First-principles data

Calculations on Ag2Pb (space group Fm-3m) with PW91 yield a density of states within about 0.2 eV of the Fermi energy of 0.407 states/eV per atom and an average Fermi velocity of 10.09 10⁵ m/s.
Calculations on Mo3Al (space group Immm) (+4.5% shear strain between [010] and [001]) with r2SCAN yield a density of states within about 0.2 eV of the Fermi energy of 0.716 states/eV per atom, an average Fermi velocity of 3.905 10⁵ m/s, a strain-induced change in total energy of 7.425 meV per atom and a tangential stress of 3.388 GPa.
Calculations on ordered W0.5Mo0.5N (space group Pmm2) (+1.5% [100] uniaxial strain) with PBEsol+SOC yield a density of states within about 0.2 eV of the Fermi energy of 0.539 states/eV per atom and an average Fermi velocity of 5.099 10⁵ m/s.
Calculations on SnGeSi (space group P3m1) with PBEsol (remark: doubtful) yield a density of states within about 0.2 eV of the Fermi energy of 0.068 states/eV per atom.
Calculations on ordered VSe0.5Te1.5 (space group P3m1) (lattice parameters set to Mo2SeTe3 values) with LDA yield a density of states within about 0.2 eV of the Fermi energy of 0.553 states/eV per atom, a spin polarisation of the electronic states near the Fermi level of -24.76 % and a maximum local spin moment of 0.872 Bohr magnetons.
Calculations on TiHfCN (space group R3m) (-1.5% uniaxial strain along [0001]) with PBE yield a density of states within about 0.2 eV of the Fermi energy of 0.303 states/eV per atom, an average Fermi velocity of 6.469 10⁵ m/s, a strain-induced change in total energy of 3.305 meV per atom and an axial stress under uniaxial loading (tensile positive) of -6.498 GPa.
With revPBE, we obtain for Sn2Cu3Ag3 (space group Pmm2) (+4.5% shear deformation between [010] and [001]) a density of states within about 0.2 eV of the Fermi energy of 0.280 states/eV per atom.
Calculations on B2 RuTi (space group Pm-3m) with PBE yield a density of states within about 0.2 eV of the Fermi energy of 0.274 states/eV per atom and an average Fermi velocity of 6.295 10⁵ m/s.
With LDA, we obtain for Ba2ZrTaO6 (space group P4/mmm) a density of states within about 0.2 eV of the Fermi energy of 0.216 states/eV per atom.
With LDA, we obtain for MnCoSb2As2 (space group Pm) a density of states within about 0.2 eV of the Fermi energy of 0.654 states/eV per atom, a spin polarisation of the electronic states near the Fermi level of -47.99 % and a maximum local spin moment of 0.832 Bohr magnetons.
With PBEsol, we obtain for Ti (space group Im-3m) a density of states within about 0.2 eV of the Fermi energy of 2.166 states/eV per atom and an average Fermi velocity of 3.117 10⁵ m/s.
Calculations on HfTi2SrO6 (space group R32) (at 6 gigapascals) with BLYP yield a density of states within about 0.2 eV of the Fermi energy of 0.428 states/eV per atom, a spin polarisation of the electronic states near the Fermi level of 39.80 % and a maximum local spin moment of 0.536 Bohr magnetons.
Calculations on antifluorite Cu2Te (at 6 gigapascals) with PW91+SOC (remark: doubtful) yield a density of states within about 0.2 eV of the Fermi energy of 0.046 states/eV per atom.
Calculations on Nb2TaZrN4 (space group Pmm2) (under biaxial strain of -3% in the (001) plane) with PBEsol yield a density of states within about 0.2 eV of the Fermi energy of 0.298 states/eV per atom, a strain-induced change in total energy of 42.23 meV per atom and an average in-plane stress (tensile positive) of -21.94 GPa.
Calculations on FeCo (space group P-6m2) with PW91 (remark: not the ground state) yield a density of states within about 0.2 eV of the Fermi energy of 1.592 states/eV per atom, a spin polarisation of the electronic states near the Fermi level of -50.60 % and a maximum local spin moment of 2.283 Bohr magnetons. As measured, Fe0.5Co0.5 (B2, Pm-3m) has an ordered moment of 3 μB (for Fe, ordered alloy, approximate value, polarised neutron diffraction).
With PBE, we obtain for FeMnCaAs2 (space group I-4m2) a density of states within about 0.2 eV of the Fermi energy of 0.646 states/eV per atom, a spin polarisation of the electronic states near the Fermi level of -41.08 % and a maximum local spin moment of 2.089 Bohr magnetons.